PbInBa$_2$P (space group #11) by PBEsol => formation energy from the elements -0.71 eV atom⁻¹
Al$_2$InAs$_3$ (100) (space group #31), 4.1 Å thick by PET-OMAD-S (machine-learned potential) => E$_{surf}$ 0.60 J m⁻²
BaAuSn (space group P-6m2), (11-20) surface, 12.2 Å film by WC (remark: doubtful: it includes the strain energy of another functional's geometry) => E$_{surf}$ 0.88 J m⁻²
ZnHg$_3$CdSe$_5$ (space group #44), point defect $\mathrm{As_{Se}}$ (site 4 of 5), site fraction 1/15 by PBEsol => calculated HOMO-LUMO energy gap ΔE$_{HL}$ 0.000 eV
ZnLa$_3$O$_6$ (space group #36), neutral point defect $\mathrm{Zn_{La}}$ (site 1 of 2), supercell of 40 atoms by r²SCAN => mean radial shift ⟨Δr⟩ of the defect's first neighbours (negative if inward) -0.132 angstrom, maximum host-atom displacement Δr$_{max}$ 0.423 angstrom
TiZr$_3$S$_8$, point defect $\mathrm{P_{S}}$ (next to 1 Ti and 2 Zr) in a sheet, site fraction 1/24 by HSE06 (remark: doubtful: the k-mesh, or the interpolation on it, may be too coarse) => WF 6.62 eV
HfSc$_5$N$_6$ (space group #12) by vdW-DF-C09 => DOS within ~0.4 eV of E$_F$ 0.126 states/eV per atom
NbRuNiAl (space group F-43m) by PET-OMat-S (machine-learned potential) => C$_{11}$ 194.4 GPa, C$_{12}$ 195.3 GPa, C$_{44}$ 78.38 GPa
BeP2 (space group C2/c), Cl substituting for P (site 1 of 5), 1 in 48 by r²SCAN => lattice parameter a 10.06 angstrom, unit-cell parameter b 10.12 angstrom, lattice constant c 7.907 angstrom, average of the 4 shortest interatomic distances from the doping site 2.483 angstrom, relative change in mean atomic volume 0.931 %
Rb2Li2STe (space group P4mm) by HSE06 => calculated bandgap energy 3.30 eV
Al$_4$CuRu$_4$Nb (010) (space group #38), 8.4 Å thick by r2SCAN+SOC => WF 4.79 eV
GaSc$_4$C$_2$Sb (11$\bar{2}$0) (space group #187), 6.6 Å thick by vdW-DF3-opt2 => DOS within ~0.2 eV of E$_F$ 0.307 states/eV per atom
MgCa$_4$ (001) (space group #114), 15.4 Å thick by r²SCAN => mean NN distance 3.362 angstrom, film thickness measured between the outermost atomic centers 13.75 angstrom, separation of the closest pair of atoms 3.353 angstrom
Nb3Ru, (010) film, about 9 Å thick ({110} on the underlying cubic axes), with Ta for the outermost Nb by LDA => WF 4.84 eV
GaPt$_3$Fe (100) (space group #15), 8.7 Å thick by r2SCAN+rVV10 => total magnetic moment per atom 0.77 Bohr magnetons per atom
CuNaRbP (space group #11), neutral point defect $\mathrm{V_{P}}$, supercell of 32 atoms by r²SCAN => calculated largest E$_g$ near the Fermi energy 0.723 eV, calculated HOMO-LUMO energy gap ΔE$_{HL}$ 0.000 eV
RhMoNbTa (space group #216), point defect $\mathrm{Au_{Rh}}$, site fraction 1/8 by r²SCAN => DOS within ~0.4 eV of E$_F$ 0.845 states/eV per atom
monoclinic VPtSe4 (space group C2/m) by rVV10 => total magnetic moment per atom 0.17 Bohr magnetons per atom
NiMnCaP2 (space group I-4m2), (1 0 0) facet, 3.8 Å film by PBEsol+SOC => calculated bandgap energy 0.00 eV
Al$_2$OsB$_2$ (space group #127) by TASK => DOS within ~0.4 eV of E$_F$ 0.198 states/eV per atom
Bi$_2$GaHf$_6$ (space group #189), neutral point defect $\mathrm{V_{Hf}}$ (12-fold site), supercell of 27 atoms by r²SCAN => mean radial shift ⟨Δr⟩ of the defect's first neighbours (negative if inward) -0.054 angstrom, maximum host-atom displacement Δr$_{max}$ 0.494 angstrom
V5Pd7 (space group C2/m) by r²SCAN => V/N 14.0 Å3/atom
MgPb3S3Se (space group Cm), (010) surface, 8.2 Å film by HISS (remark: doubtful: it includes the strain energy of another functional's geometry) => E$_{surf}$ 0.28 J m⁻²
TiPtAu (space group P4/nmm), (001) surface, 8.5 Å film by HSE06 (remark: doubtful: it includes the strain energy of another functional's geometry) => E$_{surf}$ 1.80 J m⁻²
FeCo6Ga5 (space group Cmmm), (010) surface, 12.1 Å film by PET-OMat-S (machine-learned potential) => E$_{surf}$ 1.38 J m⁻²
BaMg2Au (space group Cmcm), (001) surface, 8.4 Å film by PBEsol => E$_{surf}$ 0.74 J m⁻²
Li2CdSiSe4 (space group I-42m) by HSE06 => calculated bandgap energy 2.82 eV
potassium hexabromoosmate (space group #12) by PET-OMat-S (machine-learned potential) => formation energy from the elements -1.03 eV atom⁻¹
HfTaTi2Se8 (space group C2/m), sheet, 2 layers by SOGGA => DOS within ~0.2 eV of E$_F$ 0.410 states/eV per atom
WPd12In3 (space group P4/mmm), neutral Pd vacancy (site 3 of 5), 32-atom cell, from the pure elements by rMS-RPBEl (remark: doubtful: it includes the strain energy of another functional's geometry) => formation energy E$_f$ 1.37 eV
BaPbAlBiO6 (space group F-43m) by SCAN (remark: doubtful: it includes the strain energy of another functional's geometry) => ΔE$_{mix}$ vs. Fm$\bar{3}$m Ba$_2$AlBiO$_6$ and Fm$\bar{3}$m Pb$_2$AlBiO$_6$ 0.534 meV per atom
BaLaO (space group P4/nmm), Se substituting for O, 1 in 8 by HSE06 (remark: doubtful: a reported test of magnetic order or of stability may not show what is said of it) => substitutional energy 1.88 eV